Computed values

[HSE06 on r2SCAN geometries] amorphous InGaZnO4 cooled from the melt at 270 K/ps, In atom (bonded to 5 O and 1 H; to 6 O without the defect; 2.28 Å from the defect) at an O vacancy holding two H (charge +2; as one H on metal and a hydroxyl; the missing O was bonded to 2 In, 1 Ga and 1 Zn; nearest metals Ga at 1.7 Å, Zn at 2.2 Å, In at 2.3 Å, In at 2.3 Å and In at 3.7 Å) (remark: such values missed their lab check, which had only other elements; a learned potential made the glass): ¹¹⁵In NQCC (C_Q) = 210 MHz